Calculated properties

According to r²SCAN, polar orthorhombic ZrO2 (space group Pca2_1) with 3.12% of the cations replaced by Gd and 3.12% by Nb (stress-free, one quasi-random Zr30GdNbO64 cell, uniform polarization reversal with oxygen crossing the cation planes, through Pbcm) (remark: the same calculation in r2SCAN+rVV10 missed its lab check; real films switch at far lower fields) has an intrinsic coercive field from the maximum slope of the switching path, forward of 14.5 MV/cm and an ideal coercive field from the steepest point of the switching energy profile, backward of 14.6 MV/cm. According to r2SCAN with HSE06 band edges, a Cl_i center in A-La2O3 (in the growth that favours it most, with chemical potentials relative to the elements of -1.87 eV for Cl) (remark: a lower state may be missing; not checked against measurements) has a formation energy E_f of the defect with charge +1 for a Fermi level at the top of the valence band of 2.56 eV. According to r²SCAN, an In atom (bonded to 5 O; 3.48 Å from the defect) at an O vacancy holding two H (charge 0; as two H on metals; the missing O was bonded to 1 In and 3 Zn; nearest metals Zn at 1.9 Å, Zn at 2.1 Å, In at 2.1 Å, Zn at 2.8 Å and Zn at 3.3 Å) in amorphous In-Ga-Zn oxide (In:Ga:Zn = 3:1:1) (remark: not checked against measurements; a learned potential made the glass; with the core hole its sign may differ) has an initial-state ΔBE(In 1s) vs. the In mean in the defect-free film of 0.11 eV and an initial-state In 1s core-level shift (CLS) from the same atom's binding energy in the pristine structure of -0.05 eV. According to r2SCAN+rVV10//rev-vdW-DF2, cyclo[C(CH(CH3)2)CH2CH2C(CH3)CHCH] adsorbate on the (0001) surface of ruthenium (remark: the same calculation in rev-vdW-DF2 missed its lab check on binding energies) has a harmonic Gibbs free energy of adsorption at 10 Pa and 200 °C of -1.61 eV, a harmonic Gibbs free energy of adsorption at 10 Pa and 300 °C of -1.30 eV and a harmonic Gibbs free energy of adsorption at 10 Pa and 400 °C of -1.00 eV. At the r2SCAN + Boltzmann transport with a constant relaxation time level, Pd3Bi2S2 (I213) (r2SCAN structure) (remark: this method missed its lab check on Hall coefficients for a constant mean free path) shows an ordinary Hall effect (OHE) coefficient at 295 K (weak field, negative for electrons) of 9.59 ×10⁻¹⁰ m³/C. According to r2SCAN-D4//ωB97X-D3(BJ), the gas-phase dissociative ionization e⁻ + n-C6H14 → CH3CHCH2CH2CH2CH3 + H⁺ + 2 e⁻ (parent molecule: hexane) has a thermochemical threshold at 0 K of 17.52 eV. According to PBEsol on HSE06 geometries, the model's 8 N atoms bonded to two Si and one H in the amorphous Si3N4 in a stack of GaN/Si3N4 heterostructure formed on the polar surfaces of GaN (remark: atoms' shifts narrowly missed their lab check; one small model of the interface; includes this model's interface dipole) has a site-averaged N 1s XPS binding energy shift from the mean peak position inside the GaN (initial-state approximation) of -0.64 eV, a lower end of the range of initial-state N 1s binding energy shifts from the average line inside the GaN of -1.13 eV and a max ΔBE(N 1s), initial state only, vs. the mean line inside the GaN of -0.23 eV. According to r²SCAN, N segregant at the O-terminated Mo(110)/SiO2(0001) coincidence interface (SiO2 as α-quartz) (substituting on the most compressed Mo site, one solute atom per 1.19 nm², matched at 17:6 surface cells, rotated by 4.7°, SiO2 strained by -0.9% and -4.3%) (remark: not checked against measurements; an idealized interface, with no sites tried inside the SiO2; the partner has distorted; the solute relaxes over 1 Å off that site) has an energy of the segregated solute minus that of the solute on an interstitial site in bulk Mo of -1.61 eV.